{"compound": "monoclinic hafnium oxide", "system": "Fe_Hf center, q = +1, S = 5/2, approximately C1 symmetry", "method": "DD-PBE0 on HSE06 geometries", "net spin magnetization summed over all Fe sites [electrons]": 3.65, "net spin magnetization summed over all Hf sites [electrons]": 0.00, "net spin magnetization summed over all O sites [electrons]": 1.35}
{"compound": "the reaction SiH2F2* → SiHF2* + H* on Si-terminated MnP-type RhSi(011) (axes b < a < c)", "method": "harmonic transition-state theory on rev-vdW-DF2", "remark": "this method missed its lab check on barriers; the barrier may be too low, as DFT didn't follow the whole path", "log10(kf/s⁻¹) at 200 °C": 13.0, "log10(kf/s⁻¹) at 300 °C": 13.0, "log10(kf/s⁻¹) at 400 °C": 13.0, "log10 kb (s⁻¹ per site, unit coverages) at 300 °C": 5.5, "reactive sticking coefficient at 300 °C (log10)": 0.0}
{"compound": "gaseous SI", "system": "name: sulfur monoiodide", "method": "CCSD(T)//ωB97X-D3(BJ)", "remark": "not checked against measurements", "vertical ionization energy [eV]": 9.00, "electron affinity (vertical) [eV]": 2.43, "adiabatic electron affinity (EA_a) [eV]": 2.54, "E(neutral) − E(anion) at the anion's equilibrium geometry [eV]": 2.56}
{"compound": "fluorinated β-Ga2O3(010) with 11.6 F/nm²", "system": "ligand transfer F* + Zn(C2H5)2 → C2H5* + ZnF(C2H5), which hands C2H5 to a top Ga atom (originally bonded to 3 F and 2 O), cell area 1.37 nm²", "method": "HSE06-D3(BJ)//r2SCAN+rVV10", "remark": "not checked against measurements; the product has a lower form; the surface is metastable, as it has a lower form", "energy of reaction between the separated reactants and the separated products [eV]": 0.35, "ΔE_des of the gaseous product [eV]": 2.30}
{"compound": "Hf/N-terminated HfN(100) with adsorbed Hf(HI)(NH)", "method": "RPBE//rev-vdW-DF2", "remark": "the same calculation in rev-vdW-DF2 missed its lab check; the program warned about an electronic state; some starts fell apart, so it may be short-lived", "E_form using solid Hf and HI, NH3 and H2 gases as references [eV]": -0.16}
{"compound": "non-crystalline In–Ga–Zn oxide with [In]:[Ga]:[Zn] = 3:1:1", "system": "O atom (bonded to 1 In and 3 Zn; 2.69 Å from the defect) at an O vacancy holding two H (charge +2; as one H on metal and a hydroxyl; the missing O was bonded to 1 In and 3 Zn; nearest metals In at 2.0 Å, Zn at 2.1 Å, Zn at 2.3 Å, Zn at 2.8 Å and Zn at 3.1 Å)", "method": "LAK on r2SCAN geometries", "remark": "such values missed their lab check; a learned potential made the glass", "¹⁷O quadrupolar coupling constant C_Q [MHz]": 1.87}
{"compound": "parallel bilayer of MoSe2 on WSe2 midway between AbA BcB and AbA CaC stacking", "system": "bottom-up stacking notation, uppercase anions, strained into a commensurate 1×1 cell", "method": "rev-vdW-DF2", "remark": "not checked against measurements", "change in electrostatic potential from the bottom vacuum to the top vacuum [mV]": -35.9}
{"compound": "tetragonal (P42/nmc) ZrO2 doped with Ca on 3.12% of the cation sites, with compensating vacancies on 1.56% and uncompensated vacancies on 1.56% of the O sites", "system": "fully relaxed, single Zr31CaO62 SQS", "method": "HSE06 on r2SCAN+rVV10 geometries", "remark": "the same calculation in r2SCAN+rVV10 missed its lab check", "energy relative to the polar orthorhombic Pca2_1 phase [meV per formula unit]": 16.4}
{"compound": "dissociation of adsorbed MoO2F into adsorbed MoO2 and F on C-precovered Mo(110) (7.1 C atoms per nm²)", "system": "A = 1.12 nm²", "method": "r2SCAN+rVV10//rev-vdW-DF2", "remark": "the same calculation in rev-vdW-DF2 missed its lab check on clean surfaces' barriers; the layer has a lower arrangement that the search missed; the barrier may be too high, as the path starts above the reactants' lowest state; the surface itself rearranges; the search may have missed a lower arrangement of the layer; may include a further rebuilding of the surface; DFT didn't follow the whole path", "change in transition-state energy from the clean surface, with both energies relative to the gas [eV]": -0.48}
{"compound": "β-Si3N4(0001) with 6.0 OH and 6.0 NH per nm², carrying the product of O-H* + MoOF4 → O-MoOF3* + HF", "system": "reaction MoOF3* + H2 → MoHF3(OH)*, supercell area of 1.50 nm²", "method": "r2SCAN+rVV10", "remark": "the precursor's own reaction is doubtful; the slab has a lower form", "Bader partial charge on the reacting Mo atom in the transition-state structure [e]": 2.89, "Bader partial charge on the reacting O atom in the transition-state structure [e]": -0.89}
{"compound": "the transition state for diffusion of H into the Si-terminated TaSi2(10-12) surface", "system": "1.0 H atoms/nm², between its most stable site on the surface and that up to 2.15 Å deep", "method": "rev-vdW-DF2", "lower of the two H vibrational frequencies perpendicular to the path (host atoms fixed) [cm-1]": 635, "wavenumber ν̃ of the higher of two localised H modes across the path in a static lattice [cm-1]": 1462}
{"compound": "a single Al adatom on Co(0001)", "method": "RPBE", "remark": "the same calculation in r2SCAN+rVV10 missed its lab check on metal adatoms", "adatom binding energy relative to the free atom (negative = bound) [eV]": -3.124}
{"compound": "gas-phase reaction In(NMe2)3 + H2S → In(NMe2)2(SH) + HNMe2", "method": "transition-state theory on PBE0-D3(BJ)//ωB97M-V", "remark": "not checked against measurements; the reactants first form a complex; the barrier from the reactants' complex may be much higher", "log10 of the pseudo-first-order rate constant in s⁻¹ at 100 Pa of co-reactant and 200 °C": 6.2, "log10 of the pseudo-first-order rate constant in s⁻¹ at 100 Pa of co-reactant and 300 °C": 5.5, "log10 of the pseudo-first-order rate constant in s⁻¹ at 100 Pa of co-reactant and 400 °C": 5.0}
{"compound": "tantalum nitride (TaN)", "space_group": "P-6m2", "system": "structure type WC, tensile axis ∥ [0001], other σij = 0", "method": "r²SCAN", "remark": "past the first instability in r2SCAN", "Cauchy stress at 32.5% tensile strain [GPa]": 121.0, "Cauchy stress at 35% tensile strain [GPa]": 119.6, "Cauchy stress at 37.5% tensile strain [GPa]": 116.6}
{"compound": "AlOF (amorphous)", "system": "reaction Al* + 3 F* + TMEDA(g) → Al vacancy + AlF3(TMEDA)(g) (TMEDA = tetramethylethylenediamine) at a top Al atom (originally bonded to 4 F and 2 O), 1.39 nm² supercell with the surface rebuilt", "method": "r2SCAN+rVV10", "remark": "not checked against measurements; one site of one small amorphous model", "overall reaction energy per removed atom [eV]": 3.28}
{"compound": "gas-phase reaction WO2(OiPr)2 → WO2H(OiPr) + Me2CO", "method": "transition-state theory on PBE0-D3(BJ)", "remark": "not checked against measurements", "log10 of the high-pressure-limit rate constant in s⁻¹ at 200 °C": -6.8, "log10 of the high-pressure-limit rate constant in s⁻¹ at 300 °C": -3.2, "log10 of the high-pressure-limit rate constant in s⁻¹ at 400 °C": -0.7}
{"compound": "the aqueous cleavage of the Si-N bond of Si(NH2)2(OH)-N(SiH3)2 (a cluster model of silicon nitride) by water (helped by H3PO4)", "system": "3 further explicit waters, etchant at 1 mol/L, associative path", "method": "LC-ωPBE-D3(BJ)/SMD//B3LYP-D4", "remark": "this method missed its lab check", "ΔGRC relative to isolated reactants (T = 25 °C) [kJ mol⁻¹]": -1.6, "relative Gibbs energy of TS1 (Si-O formation, 25 °C, separated reactants taken as zero) [kJ mol⁻¹]": -0.4, "Gibbs free energy at 25 °C of adduct intermediate Int1 referenced to the infinitely separated reactants [kJ mol⁻¹]": -34.7, "Gibbs free energy change from the isolated reactants to the second transition state (hydrogen transfer) at 25 °C [kJ mol⁻¹]": -16.2, "ΔG(separated reactants → adduct Int2) at 25 °C [kJ mol⁻¹]": -62.4, "Gibbs energy of the third activated complex (Si-O bond forming) minus the summed Gibbs energies of the individual reactants at 25 °C [kJ mol⁻¹]": -43.4}
{"compound": "bare Ru(0001)", "system": "tetrakis(dimethylamido)hafnium adsorbed on a full inhibitor layer of butylamine (bound by BuNH2 → C4H10N* + ½ H2; 2.5 per nm²), 1.57 nm² cell", "method": "transition-state theory on optB88-vdW//r2SCAN+rVV10", "remark": "not checked against measurements; with estimated vibrations", "Arrhenius activation energy for molecular desorption (250 °C) [eV]": 1.11, "lg(k_des/s⁻¹), molecular desorption, T = 150 °C": 5.8, "lg(k_des/s⁻¹), molecular desorption, T = 250 °C": 8.4, "lg(k_des/s⁻¹), molecular desorption, T = 350 °C": 10.1}
{"compound": "low-density amorphous InGaZnO4 (5.53 g/cm³)", "system": "O atom (bonded to 1 In and 2 Ga; 3.28 Å from the defect) at an O vacancy (charge +2; the missing O was bonded to 2 In and 2 Zn; nearest metals In at 2.0 Å, Zn at 2.5 Å, In at 2.6 Å, Zn at 3.1 Å and Zn at 3.3 Å)", "method": "r²SCAN", "remark": "not checked against measurements; a learned potential made the glass; includes a lasting rearrangement of the glass; without the cell's charged background, about 0.2 eV higher per unit of positive charge; with the core hole its sign may differ", "ΔEB(O 1s, initial state) with respect to the pristine-film O average [eV]": 0.36, "initial-state O 1s core-level binding energy shift relative to the same atom in the defect-free structure [eV]": -0.16}
{"compound": "S impurity at a Σ19 [1-10](331) symmetric tilt GB in fcc Cu", "system": "one segregated atom for every 1.11 nm² of boundary", "method": "GGA-PBEsol", "remark": "the same calculation in r2SCAN missed its lab check", "solute binding energy at the most stable site relative to a substitutional site in bulk Cu, negative if bound [eV]": -0.63}
{"compound": "gas-phase reaction Ru(cymene) + Si(OH)4 → RuH(OSi(OH)3)(cymene)", "system": "second reactant: a molecular model of a silanol, in a model with no Si-H; surface modeled: silica; cymene: p-cymene", "method": "ωB97X-D3(BJ)", "length of the reacting H–O bond in the second reactant [Å]": 0.96, "MBO of the reacting H–O bond in reactant 2": 0.94}
{"compound": "AlN (wurtzite), Sc content 50% of cation sites", "system": "fully relaxed, single Al24Sc24N48 SQS", "method": "HSE", "remark": "the same calculation in r2SCAN+rVV10 missed its lab check", "electromechanical coupling coefficient k_t² [%]": 44.7}
{"compound": "bare CoSi2(111), ending in a Si-Co-Si trilayer", "system": "C atom (bonded to O and W, and to 2 Si and Co of the surface) of intact adsorbed W(CO)6, coverage 0.91 per nm²", "method": "PBEsol ΔSCF on r2SCAN+rVV10 geometries", "remark": "its lab check passed, but had no case like this; partly dissociated, with a bond stretched by over 18%; at best metastable, as a reacted form is lower", "C 1s XPS peak position on a Fermi-referenced binding-energy scale calibrated with one measured line [eV]": 284.86}
{"compound": "gaseous InHBr2", "system": "name: dibromohydridoindium", "method": "ωB97X-D3(BJ)", "stockholder (Hirshfeld) charge on In [e]": 0.54, "stockholder (Hirshfeld) charge on H [e]": -0.09, "charge on each bromine atom by Hirshfeld partitioning [e]": -0.23}
{"compound": "gas-phase dissociative ionization e⁻ + LaCl2(SMe) → LaCl2⁺ + SMe + 2 e⁻", "method": "CCSD(T)//ωB97X-D3(BJ)", "remark": "not checked against measurements", "reaction threshold energy from thermochemistry at 0 K [eV]": 9.68}
{"compound": "Ag3Sb", "space_group": "Pmmn", "system": "r2SCAN-optimized geometry with lattice parameters a < c < b", "method": "GGA-PBEsol", "average Fermi velocity [×10⁵ m/s]": 7.22}
{"compound": "W adatom on a free-standing 1T-PtS2 monolayer containing a single top-layer S vacancy", "method": "HSE06+rVV10 on r2SCAN+rVV10 geometries", "remark": "the same calculation in r2SCAN+rVV10 missed its lab check", "transition-state energy for penetration relative to the free atom [eV]": -2.47}
{"compound": "film of ZrO2 on SiO2-covered Si(001)", "system": "O atom (bonded to 1 Si at 1.60 Å and 1 Zr at 1.97 Å with an angle of 144°; 0.4 Å into the amorphous SiO2 from the SiO2/ZrO2 interface nearest the channel's lower face) in a stack", "method": "r2SCAN ΔSCF on HSE06 geometries", "remark": "atoms' shifts narrowly missed their lab check; one small model of the interface", "O 1s core-level shift (CLS) from the average BE inside the amorphous SiO2 covering the channel's upper face [eV]": -1.47}
{"compound": "a 2-atom Ir cluster on α-cristobalite SiO2(101) with 4.9 F per nm²", "system": "unreacted with the surface", "method": "rev-vdW-DF2", "remark": "the same calculation in r2SCAN+rVV10 missed its lab check; rests on an intact structure that is metastable against reacting with the surface", "energy of the heaped or upright form less the flat-lying form [eV]": 0.05}
{"compound": "a-Al2O3 with a surface OH coverage of 7.2 per nm²", "system": "reaction [C6H5N]H* + Hf(NMe2)4 → [C6H5N]Hf(NMe2)3* + HNMe2 (Hf(NMe2)4 = tetrakis(dimethylamido)hafnium) at a full inhibitor layer of aniline (bound by aniline + OH* → C6H6N* + H2O; 4.5 per nm²), lateral cell area 1.11 nm², under 10 Pa of gas", "method": "transition-state theory on HSE06-D3(BJ)//r2SCAN+rVV10", "remark": "not checked against measurements; from a constrained structure, not a true saddle; one patch of a glass that a learned potential made; the final products' energy is unknown; the slab has a lower form; with estimated vibrations", "log10(net TOF / s⁻¹) at 150 °C, without competing reactions": -60.4, "log10(net TOF / s⁻¹) at 250 °C, without competing reactions": -49.9, "log10(net TOF / s⁻¹) at 350 °C, without competing reactions": -42.7}
{"compound": "oxygen vacancy near the a-HfO2/a-Al2O3 interface", "system": "0.9 Å into the amorphous Al2O3 from interface 1, total charge 0, reaction: the O vacancy + H2 → 2 H on its cations", "method": "HSE", "remark": "one path at one site in one model; not checked against measurements", "activation energy of the forward reaction [eV]": 0.24}
{"compound": "cuprous oxide (Cu2O)", "space_group": "Pn-3m", "system": "Fe_i center", "method": "r²SCAN", "net atomic charge of Fe from Bader analysis, defect charge state +2 [e]": 1.00, "net atomic charge of Fe from Bader analysis, defect charge state +1 [e]": 0.89}